Simulation summary

| Crystal | Case | Functional | Remark | Bond cleavage energy at 0 K [eV] |
|---|---|---|---|---|
| gas-phase dissociation NMe → N + CH3 | - | B2GP-PLYP-D3(BJ)//ωB97X-D3(BJ) | not checked against measurements | 3.07 |
| gas-phase dissociation Si(NEtMe)(OMe)2 → Si(NEtMe)(OMe) + OCH3 | - | r²SCAN-D4//ωB97X-D3(BJ) | not checked against measurements | 2.81 |
| the gas-phase dissociation PhCF3 → C7H4F3 (SMILES FC(F)(F)c1[c]cccc1) + H | parent molecule: trifluoromethylbenzene | PBE0-D3(BJ)//ωB97X-D3(BJ) | not checked against measurements | 4.71 |
| the gas-phase dissociation Bi(NMe2) → Bi + NMe2 | - | PBE0-D3(BJ)//ωB97X-D3(BJ) | not checked against measurements; a ground state's spin is unsure | 1.54 |
| RhH(PF3) → Rh(PF3) + H (gas phase) | - | B2GP-PLYP-D3(BJ)//ωB97X-D3(BJ) | not checked against measurements | 2.72 |
| gas-phase dissociation CuCp(CO) → CuCp + CO | - | PBE0-D3(BJ)//ωB97X-D3(BJ) | not checked against measurements | 2.08 |
| the gas-phase dissociation C7F8 → C7F7 (SMILES F[C](F)c1c(F)c(F)c(F)c(F)c1F) + F | parent molecule: octafluorotoluene | r²SCAN-D4//ωB97X-D3(BJ) | not checked against measurements | 4.82 |
| the gas-phase dissociation SiMe2(CF3) → SiMe2 + CF3 | - | PBE0-D3(BJ)//ωB97X-D3(BJ) | not checked against measurements | 2.75 |